Sc4Ir3Zn (I4/mmm); r²SCAN; theoretical fundamental gap including spin–orbit effects 0.00 eV